Calculated properties

Tl2P2S6 [Immm, orthorhombic]
functional: r2SCAN+rVV10
remark: without LO-TO splitting
highest-frequency Γ mode without LO–TO splitting: 647 cm-1

lanthanum gallium oxide [Imma, orthorhombic]
functional: r2SCAN
remark: without LO-TO splitting
highest-frequency Γ mode without LO–TO splitting: 718 cm-1

sodium calcium orthosilicate [P213, cubic]
functional: r2SCAN
remark: without LO-TO splitting
highest-frequency Γ mode without LO–TO splitting: 1012 cm-1

K3LiS2O8 [P-3m1, trigonal]
functional: r2SCAN
remark: without LO-TO splitting
highest-frequency Γ mode without LO–TO splitting: 1207 cm-1